Crystal & Symmetry & Functional & Result \\
\hline
Sn$_4$CuRh & I4$_1$/amd & r2SCAN & resistivity times mean free path along worst axis 16.2 ×10⁻¹⁶ Ω m² \\
trichloroethane (C$_2$H$_3$Cl$_3$) & Pnma & r2SCAN+rVV10 & nearest neighbours (C–H) 1.09 Å; nearest neighbours (C–C) 1.50 Å; nearest neighbours (C–Cl) 1.79 Å \\